Task: estimate the DFT-r2SCAN result for monoclinic Mo₄Mn₂Al₃C₃ (space group C2/c, no. 15).
Answer: mean atomic volume 12.8 Å³/atom

Q: What does DFT-r2SCAN give for hexagonal Zr₅In₄ (space group P6₃/mcm, no. 193)?
A: The mean atomic volume is 22.4 Å³/atom.

Task: estimate the DFT-r2SCAN result for orthorhombic VW₃Mo₈ (space group Immm, no. 71).
Answer: mean atomic volume 15.5 Å³/atom

Task: estimate the DFT-r2SCAN result for tetragonal Sr₆AgGa (space group I4/mmm, no. 139).
Answer: mean atomic volume 42.1 Å³/atom